cubic Mg₃AuN [Pm3̄m, No. 221], neutral Au-on-Mg antisite, simulation box of 40 atoms
functional: r2SCAN
mean outward shift of the defect site's first shell of neighbours: 0.036 Å
largest shift of a host atom: 0.036 Å

hexagonal Hf₂AuN [P6₃/mmc, No. 194]
functional: AM05
density of states within about 0.4 eV of the Fermi level: 0.471 states/eV per atom

tetragonal NaAlPo₂(101) [I4/mcm, No. 140], t_film = 10.7 Å
functional: mBEEF
electron affinity: 3.66 eV

monoclinic Ti₆CoNi₅ [C2/m, No. 12]
functional: PBEsol
theoretical band gap: 0.00 eV

tetragonal Ta₅VMo₄(110) [P4/mmm, No. 123], t_film = 9.0 Å
functional: HSE06
theoretical band gap: 0.00 eV

tetragonal Sr₂PtNi₃Sb₄ [P4̄m2, No. 115], neutral Sb-site vacancy (site 2 of 3), 30-atom simulation cell, with respect to the elemental phases
functional: MACE-MPA-0 (machine-learned potential)
formation energy: 1.50 eV

monoclinic CsTaI₆ [C2/c, No. 15], neutral I-site vacancy (site 1 of 3), simulation box of 32 atoms
functional: r2SCAN
mean outward shift of the defect site's first shell of neighbours: 0.571 Å
largest shift of a host atom: 0.576 Å

TiBi [P4/nmm]
functional: HSE06+D3(BJ)
remark: doubtful: it includes the strain energy of another functional's geometry
formation energy: -0.20 eV/atom